First-principles data

## Si(100)-(2×1), with one H on each dimer atom, In atom (in Cl3In; bonded to 3 Cl, and to Si of the surface) of reacted InCl3 (inserted into a surface Si-Si bond), coverage 0.85 per nm²
r²SCAN+rVV10 results
remark: other products may be lower
shortest In–Cl bond: 2.35 Å
maximum In–Cl bond length: 2.73 Å
distance from adsorbate In to the bonded surface Si atom: 2.55 Å
z coordinate relative to the highest non-hydrogen atom of the slab without adsorbate: 2.4 Å

## amorphous InGaZnO4, O atom (bonded to 1 In and 2 Ga; 3.62 Å from the defect) at interstitial H (charge -1; as a hydroxyl; nearest metals Zn at 2.3 Å, Zn at 2.5 Å, Ga at 2.6 Å, Zn at 2.6 Å and Ga at 2.7 Å)
r2SCAN meta-GGA results
remark: such values missed their lab check; a learned potential made the glass; metals trap two of the electrons, and in HSE06 such forms are almost never as stable as charge +1
C_Q(¹⁷O): 5.85 MHz
η (EFG): 0.06

## bare Mo(110), MoCl5 adsorbed on a full inhibitor layer of trimethoxy(propyl)silane (bound by Si(nPr)(OMe)3 → SiC5H13O2* + CH2O* + ½ H2; 2.0 per nm²), 1.54 nm² cell
transition-state theory on optB88-vdW//r²SCAN+rVV10 results
remark: not checked against measurements; the adsorbed precursor is ionized, so this holds only at about one per cell; with estimated vibrations
activation energy of non-dissociative desorption at 400 °C (Arrhenius): 1.93 eV
250 °C rate constant for desorption as the intact molecule, as log10(k/s⁻¹): -1.7
400 °C rate constant for desorption as the intact molecule, as log10(k/s⁻¹): 2.4
550 °C rate constant for desorption as the intact molecule, as log10(k/s⁻¹): 5.0

## gas-phase reaction Al(CH2CHCH2)(N(CH3)2)2 → Al(CH2CHCH)(N(CH3)2) + HN(CH3)2
transition-state theory on r²SCAN-D4//PBE0-D3(BJ) with Lindemann falloff results
remark: the same calculation in ωB97M-V missed its lab check on main-group rates; the saddle lies below the separated products
log10 of the rate coefficient in s⁻¹ at 300 °C with N$_2$ as bath gas at 100 Pa: -0.4

## P21/c HfO$_2$ with 3.12% of the cations replaced by Be, charge-balanced by O vacancies at 1.56% site concentration, clamped to the polar phase's (001) plane at +2% biaxial strain, in its own lowest orientation, one quasi-random Hf31BeO63 cell
r²SCAN+rVV10 results
Bader charge of Be (average): 1.76 e
Bader charge of Hf (average): 2.72 e
Bader charge of O (average): -1.37 e

## isolated neutral Se–In atom pair, lowest electronic state found, spin-unrestricted
scalar-relativistic MP2 results
remark: unlike r2SCAN's
net number of unpaired spins at a separation of 0.6 Å: 1

## TaCoSi (Pnma), r2SCAN structure, axes b < a < c
r²SCAN + SOC results
average carrier speed at the Fermi level: 2.26 ×10⁵ m/s

## 4H-CSi, boron incorporated on the silicon sublattice paired with boron incorporated on the carbon sublattice, in its lowest form at each charge
HSE06 hybrid DFT results
remark: the pair may not be bound; not checked against measurements
relaxation volume for q = -2, E$_F$ at the VBM: -0.8 Å³
Ω$_{rel}$ for q = -2 with E$_F$ at the conduction-band minimum: -1.6 Å³
rate of change of the formation energy with equibiaxial tensile strain in (001), charge -2, Fermi level at the top of the valence band: 86 meV/%
rate of change of the formation energy with uniaxial-stress tensile strain along [100], q = -2, Fermi energy at the valence band edge, lowest value over orientations: 32 meV/%
max. dE_f/dε over orientations (uniaxial stress ∥ [100], tensile ε > 0, q = -2, E$_F$ = E$_{VBM}$): 38 meV/%

## bcc W(100) with an ordered adlayer of one H atom per primitive surface cell, primitive surface cell
r2SCAN meta-GGA results
remark: not checked against measurements; the bare face reconstructs in a wider cell; the layer's order was imposed; the layer has no moiré or disorder to scatter from
probability of electron reflection into another band: 0.40

## CH$_3$CH$_2$C adsorbed at the (011) face of PtSi with Si termination (axis convention b < a < c)
r²SCAN+rVV10//rev-vdW-DF2 results
remark: the same calculation in rev-vdW-DF2 missed its lab check; the surface itself rearranges
formation energy relative to CH$_4$(g) and H$_2$(g): 3.17 eV

## amorphous In-Ga oxide (In:Ga = 3:1), O atom (bonded to 1 In and 2 Ga at 1.82 to 2.08 Å), defect-free, quenched sample 4
r²SCAN with semicore states results
remark: such values missed their lab check; a learned potential made the glass
C_Q(¹⁷O): 5.08 MHz

## a-Al$_2$O$_3$/a-SiO$_2$ stack, O atom (bonded to 3 Al at 1.73 to 1.91 Å; 2.2 Å from the defect's centre; 5.2 Å into the amorphous Al2O3 from the interface) at an O vacancy (charge 0; 4.4 Å into the amorphous Al2O3 from the interface) in a stack
HSE06 ΔSCF results
remark: atoms' shifts narrowly missed their lab check; one small model of the interface; includes a wider rearrangement of the stack; atoms move off their sites
O 1s core-level shift with respect to the mean binding energy in the interior of a-Al$_2$O$_3$ without the defect: -0.76 eV

## substitutional I on one Si site 4.4 Å below the Si-terminated (112) surface of tetragonal WSi$_2$
rev-vdW-DF2 results
remark: this method missed its lab check on pure metals
E$_{sub}$ (I from HI(g) − ½H$_2$(g), Si to Si(s)): 4.02 eV

## Sc substituting for Al at the coincidence interface of Al3Sc(111) with Si-terminated 3C-SiC(111), substituting on the most compressed Al site, one antisite atom per 1.16 nm², matched at 4:13 surface cells, rotated by 13.9°, SiC strained by 4.1% and 4.1%
r2SCAN meta-GGA results
remark: not checked against measurements; an idealized interface, with no sites tried inside the SiC
ΔE$_{seg}$ from a substitutional site in bulk Al$_3$Sc (negative = attractive): -0.12 eV

## H interstitial at the SiO$_2$/Si$_{0.75}$Ge$_{0.25}$(001) interface (Si$_{0.75}$Ge$_{0.25}$ strained to Si), 5.4 Å into the amorphous SiO2 from interface 1, bonded to 1 O at charge +1, bonded to 1 Si at charge -1
HSE06 hybrid DFT results
remark: one site in one model; its depth differs with its charge; this method missed its lab check
+1/-1 CTL relative to the Si$_{0.75}$Ge$_{0.25}$ VBM: 0.53 eV
E$_{CBM}$(Si$_{0.75}$Ge$_{0.25}$) − ε(+1/-1): 0.38 eV
defect level (+1/-1) above E$_V$ of a-SiO$_2$: 4.59 eV
E$_{CBM}$(a-SiO$_2$) − ε(+1/-1): 2.88 eV

## elementary step H$_2$O* + O* → 2OH* on CoAl(110) with mixed Al/Co termination
harmonic transition-state theory on RPBE//rev-vdW-DF2 results
remark: a lower minimum lies just before the saddle
log10 of the forward rate constant in s⁻¹ at 200 °C, per site at unit coverages: 12.3
log10 of the forward rate constant in s⁻¹ at 300 °C, per site at unit coverages: 12.2
log10 of the forward rate constant in s⁻¹ at 400 °C, per site at unit coverages: 12.1